Calculated properties

LiZn<sub>2</sub>ScO<sub>4</sub> (I-42m) / rigid-ion Morse (force field) / cell volume per atom: 12.2 Å³/atom